DFT results

## Mg2CdZn3O6 (Pmmm)
MACE-MPA-0 (machine-learned potential) results
volume: 10.7 Å³/atom

## Ge3SiO8 (C2)
HSE06@PBE results
calculated widest gap near the Fermi level: 5.818 eV
calculated gap between filled and empty levels: 5.818 eV

## CoNiGeSi (P21), (100)-oriented surface, 13.5 Å slab
DFT (PBEsol) results
work function: 4.67 eV

## GeSi5C6 (P3m1), neutral Cu interstitial, 48-atom cell
r2SCAN meta-GGA results
remark: doubtful
net spin moment of the cell: 0.193 μB
largest spin moment on one atom: 0.005 μB

## Hf2InC MAX phase, neutral indium monovacancy (VIn), supercell of 32 atoms
r2SCAN meta-GGA results
mean outward shift of the defect site's first shell of neighbours: -0.003 Å
largest shift of a host atom: 0.029 Å

## TaTiRu2 (Pmma), (100)-oriented surface, 8.8 Å slab
DFT (PBEsol) results
surface energy: 2.46 J/m2

## BaLa2HfO6, (001) film, about 9 Å thick (on the ordered crystal's own axes)
HSE06@PBE results
electron affinity: 0.87 eV

## hcp Y, (10-10)-oriented surface, 15.6 Å slab
DFT (PBE) results
calculated band gap: 0.00 eV
experimental value: bulk Y (α, P63/mmc): band gap = 0 eV (a metal, no gap)

## InGaSSe (R3m)
DFT-LDA results
hole mass (harmonic mean over directions): 0.170 m_e
shear modulus (Hill average): 19.91 GPa
Young's modulus (Hill average): 49.77 GPa
elastic constant C11: 92.06 GPa
elastic constant C12: 27.44 GPa

## rock-salt SnSe
DFT (PBE) results
energy of formation: -0.44 eV/atom
experimental value: SnSe (Pnma): formation enthalpy = -88.7 kJ/mol (298.15 K)

## scheelite-type HfGeO4, (001)-oriented surface, 10.6 Å slab
DFT-LDA results
calculated band gap: 3.43 eV

## Hg2Zn3TeS2Se2 (Pm)
Stillinger-Weber (force field) results
shear modulus (Hill average): 23.40 GPa
Young's modulus (Hill average): 62.75 GPa
highest zone-centre vibration of the computed cell: 421.8 cm⁻¹
energy of mixing from Hg2Zn3S3Se2 and Hg2Zn3Te3Se2 in the R3m structure: 15.09 meV/atom